Computed values

We ran r2SCAN on ScMg4Zr (space group Pmmm) and found that its electrons per atom (filled shells, Sc 3d) is 2.1, its band centre from the Fermi level (filled shells, Sc 3d) is -0.95 eV, its electrons per atom (filled shells, Zr 4d) is 3.6 and its band centre from the Fermi level (filled shells, Zr 4d) is -1.21 eV.
We ran r²SCAN with spin–orbit coupling on SrB2TeO6 (space group R-3, No. 148) and found that its valence spin splitting is 0.00 meV, its valence spin splitting coefficient α is 0.00 eV Å, its conduction spin splitting is 0.00 meV and its conduction spin splitting coefficient α is 0.00 eV Å.
When Y6As2TeSe3 (space group C2/m, No. 12) is calculated with r²SCAN+rVV10, the permittivity at 633 nm (ε1) is -0.08 and the permittivity at 633 nm (ε2) is 2.0.
We ran r2SCAN on TiIrZn2 (space group Pmmn, No. 59) and found that its states at the Fermi level per eV per atom of its element (Ti 3d) is 0.89, its states at the Fermi level per eV per atom of its element (Ir 5d) is 0.32 and its states at the Fermi level per eV per atom of its element (Zn 3d) is 0.011.
When ScCr2HfS6 (space group R3) is calculated with r2SCAN, the mean Bader charge (Sc) is 1.88 e, the mean Bader charge (Cr) is 1.34 e, the mean Bader charge (Hf) is 2.27 e and the mean Bader charge (S) is -1.14 e.
When Sr2IrO4 (space group I41/acd) is calculated with r2SCAN, the interband ε2 (3 eV) is 3.2 and the interband ε2 (5 eV) is 3.1.
We ran r2SCAN on Hf5VSi4 (space group P4/m, No. 83) and found that its elastic constant (C11) is 304 GPa, its elastic constant (C12) is 62.8 GPa, its elastic constant (C13) is 96.5 GPa, its elastic constant (C33) is 240 GPa, its elastic constant (C44) is 135 GPa and its elastic constant (C66) is 96.3 GPa.
When Ti5Sn3S (space group P6_3/mcm, No. 193) is calculated with r2SCAN, the reflectance (450 nm) is 45 %, the reflectance (550 nm) is 45 %, the reflectance (633 nm) is 51 % and the reflectance (650 nm) is 51 %.
We ran r²SCAN+rVV10 on LiNpICl4 (space group C2/m, No. 12) and found that its electron density of states mass is 15 m_e, its effective density of conduction states at 300 K is 1.4e+21 per cm³, its distance to the next conduction band of its spin is 0.09 eV, its hole mass is 5.7 m_e, its hole density of states mass is 5.5 m_e and its effective density of valence states at 300 K is 3.2e+20 per cm³.
When V12CrGa3 (space group Pmmm, No. 47) is calculated with r2SCAN, the magnetisation is 0.22 T and the spin polarisation at Fermi level is -15 %.
When FePd6Au5 (space group Cmmm) is calculated with r2SCAN, the field gradient Vzz (Fe) is -1.78 ×10²¹ V/m² and the field gradient's asymmetry (Fe) is 0.85.
When KAgB2Cl8 (space group R-3) is calculated with HSE06, the theoretical band gap is 5.67 eV.